First-principles data

Crystal & Space group & System & Method & a* minus b* in the CIE L*a*b* colour space \\
\hline
Sc3IrO & #63 & - & r²SCAN & -8.8 \\
Rh2ZrSi & Cmcm & - & r²SCAN & -3.4 \\
AuCu3-type ThSn3 & - & - & r2SCAN+rVV10 & -2.9 \\
BaOsSi & #129 & wavelength: 633, thickness: 10 & GGA-PBEsol & 4.6 \\
Mg2ZrIn4 & I4/mmm & - & r²SCAN & 0.9 \\
TlAg4Se3 & #123 & - & r2SCAN+rVV10 & -5.6 \\
Sc2In2Se & #166 & - & r²SCAN & -2.6 \\
La3Bi7 & #65 & - & r²SCAN & 1.7 \\
Sc4Co3Ru & #123 & - & r²SCAN & -3.0 \\
Sc3InO & #221 & - & r²SCAN & -6.8 \\
Hf5Ge3N & #193 & - & r²SCAN & -3.7 \\
La2Te & #139 & - & r2SCAN+rVV10 & -22.2 \\